DFT results

Crystal  Space group  System  Functional  Remark  Result
FeAlB₂As₄O₁₆  #82  -  r²SCAN+U  the magnetic order is undecided  largest site-resolved magnetic moment 3.83 μ_B; net magnetization 0.18 T; energy of the lowest non-ferromagnetic order relative to the ferromagnetic state -0.1 meV per magnetic atom
Ruddlesden–Popper Sr₃Ti₂O₇(110) surface  #139  -  DFT (r2SCAN)  -  E_surf 1.1 J m-2
Na17CaMg18RhBi17  Cm  (001) surface  RPBE  relaxed again to a volume 8% larger than its try's  energy of carbon adsorption with the revised Perdew–Burke–Ernzerhof (RPBE) functional 2.58 eV
SnGe2Si  Pna21  -  DFT (r2SCAN)  -  average volume per atom 25 Å^3/atom
ZnBeO₂(102) surface  #122  -  DFT (r2SCAN)  -  E_surf 1.3 J m-2
Cu3Sc2AlO6  C2/m  -  DFT (r2SCAN)  -  bulk modulus B_0 160 GPa
hexagonal CsCdCl₃  #194  -  r²SCAN+rVV10  -  bulk modulus B_0 30 GPa
TaNiB₂(110) surface  #141  -  DFT (r2SCAN)  -  work function φ 4.7 eV